Simulation summary

Within r2SCAN, Na4MoSe5 (space group P-1) (remark: the magnetic order is undecided) is found to have a maximum on-site magnetic moment of 0.18 μ_B, a magnetization of 0.00 T and a modulus of the electron spin polarization P(E$_F$) of 78 %.
the (10$\bar{1}$1) BaIn$_2$Ge$_6$As$_2$ surface (space group R$\bar{3}$m) was studied in r2SCAN, where its surface energy γ equals 0.8 J/m^2.
Within r2SCAN, the (100) PtBe$_2$B$_2$ surface (space group Aea2) is found to have an electron work function of 4.3 eV.
FeMoO4 (space group Pnc2) was studied in r²SCAN+U, where its shear modulus equals 79 GPa and its elastic modulus (E) equals 208 GPa.
Within r²SCAN+U, FeCrO$_3$ (space group C2/m) is found to have a maximum on-site magnetic moment of 3.70 μ_B, a magnetization of 0.00 T and a min(E$_{non}$-FM) − E$_{FM}$ of -152 meV per magnetic atom.
Ba$_3$Sb$_2$ (space group I$\bar{4}$2d) was studied in r2SCAN, where its r2SCAN high-frequency relative permittivity equals 9.56.
Within r²SCAN+rVV10, Cu3Sb2 (space group P3) is found to have a heat of formation of 0.0 eV atom⁻¹.
Within HSE06, ordered Rb$_2$Ge$_{1.5}$Si$_{0.5}$Te$_3$ (space group P2$_1$) is found to have a computed E$_g$ of 2.1 eV.